First-principles data

Within r²SCAN, LiMgPd4Sn2 (space group R-3m, no. 166) is found to have an optical absorption per unit volume of a small spherical particle in water between 400 and 700 nm of 38 μm²/μm³ and an optical absorption per unit volume of a small spherical particle in water between 700 and 1350 nm of 1.6 μm²/μm³.